DFT results

crystal; system; functional; remark; result
NH₂/H-terminated AlN(10-10) (one NH₂ on each top-layer Al, one H on each top-layer N); "Al atom (in AlClH2N; bonded to N and Cl, and to 2 N of the surface) of the adsorbed product of the step N-AlMeCl* + NH3 → N-AlCl(NH2)* + CH4 (earlier: AlMe2Cl monomer binds at N-H and loses Me as CH4), adsorbate coverage of 1.08 per nm²"; HSE06 ΔSCF on r²SCAN+rVV10 geometries; "its lab check passed, but had no case like this; its calibration, in a metal, may not carry over; the product may have lower forms"; E_B(Al 2p3/2) (adsorbate-free surface E_vac = 0, calibrated to one experimental line) 78.08 eV
the reaction CH2OH* → HCHO* + H* on Ru(10-11); -; rev-vdW-DF2; not checked against measurements; reaction energy with each species adsorbed separately -0.85 eV
gaseous GaMe(hfac)⁻; triplet, anion of: (hexafluoroacetylacetonato)(methyl)gallium; ωB97X-D3(BJ); a ground state's spin is unsure; "center–ligand internuclear distance R(Ga–C) 2.004 Å; center–ligand internuclear distance R(Ga–O) 1.923 Å; bond angle ∠(C–Ga–O) 108 degrees; angle subtended at Ga by two O atoms 97 degrees"
a-InGaZnO (In:Ga:Zn = 10:1:1); "O atom (neighbours Ga at 1.83 Å (which has 3 O), In at 2.16 Å (5 O), In at 2.29 Å (5 O); 2.95 Å from the defect) at an O vacancy (charge +1; the missing O was bonded to 3 In and 1 Ga; nearest metals Ga at 1.9 Å, In at 2.3 Å, In at 2.5 Å, In at 2.8 Å and In at 3.5 Å)"; HSE06 on r²SCAN geometries; "a learned potential made the glass; this form is never the stable one in HSE06"; "s-channel spin population in the atom's projector augmented-wave sphere 0.005 electrons; α minus β p-electron population in the atom's PAW sphere 0.060 electrons"
reaction TaF₅(g) + e⁻ → TaF₄(g) + F⁻(g); -; CCSD(T)//ωB97X-D3(BJ); not checked against measurements; reaction threshold energy from thermochemistry at 0 K 2.67 eV
Gd-substituted wurtzite Al₀.₆₇Sc₀.₃₃N (16.7% cation-site substitution); cell and ions relaxed to zero stress, one Al₂₄Sc₁₆Gd₈N₄₈ SQS cell, single ferroelectric domain; r²SCAN+rVV10; this method missed its lab check; "33 component of the piezoelectric strain tensor d 33.3 pm/V; 31 component of the piezoelectric strain tensor d -12.8 pm/V; 15 component of the piezoelectric strain tensor d -3.1 pm/V; substrate-clamped piezoelectric response d33,f along c 15.04 pm/V"
gas-phase ion-pair formation e⁻ + Rh(MeCp)(C2H4) → Rh(C2H4)⁺ + MeCp⁻ + e⁻; -; B2GP-PLYP-D3(BJ)//ωB97X-D3(BJ); not checked against measurements; reaction threshold energy from thermochemistry at 0 K 9.09 eV
appearance of Cl⁺ from gaseous WO₂Cl under electron impact (co-products: WO₂ + 2 e⁻); -; r²SCAN-D4//ωB97X-D3(BJ); not checked against measurements; reaction threshold energy from thermochemistry at 0 K 18.00 eV